Task: estimate the DD-PBE0 result for N on O's site in amorphous In-Zn oxide (In:Zn = 1:2) (at an O site originally bonded to Zn at 2.00 Å, In at 2.08 Å, Zn at 2.09 Å, In at 2.09 Å) (remark: a learned potential made the glass; not checked against measurements, and a related check on crystals missed; one site in one model; may include the glass's own relaxation).
Answer: transition level below conduction band (+1/-1) 0.64 eV and transition level above valence band (+1/-1) 2.14 eV

Task: estimate the optB88-vdW//rev-vdW-DF2 result for nitrogen adatom on the (211) surface of rhodium (remark: the same calculation in rev-vdW-DF2 missed its lab check).
Answer: formation energy (against NH3(g) and H2(g)) 0.20 eV

Task: estimate the DLPNO-CCSD(T)/CBS//B3LYP-D4 plus ωB97M-V/SMD solvation result for the Si(NH2)(OH)2-NH2 + H2O reaction in aqueous solution (Si–N cleavage, silicon nitride cluster model) (model with 3 extra explicit waters, reacting associatively in pure water) (remark: this method missed its lab check).
Answer: Gibbs energy of the fourth transition state relative to the separated reactants (Si-N breaks, 25 °C) 4.5 kJ/mol and Gibbs energy of the product complex relative to the separated reactants (25 °C) -36.1 kJ/mol

Task: estimate the DFT-PBEsol result for the Cu_{Ru}–V_{Ru} pair in ruthenium (in the lowest-energy configuration along its migration path) (remark: this method missed its lab check).
Answer: relaxation volume -5.1 Å³